Calculated properties

compound  symmetry  functional  mean interband ε2 from 800 to 2500 nm
Ba2Zn2Bi3  Cmcm  r2SCAN+rVV10  15
strontium cobalt gallium nitride Sr2CoGaN  P4/mmm  DFT-r2SCAN  28